Simulation summary

Li₁₀SiP₂S₁₂ [#105] was studied in HSE06 hybrid DFT, where its calculated lowest direct band-gap energy E_dir equals 3.629 eV and its mh* (harmonic average over directions) equals 2.572 m_0.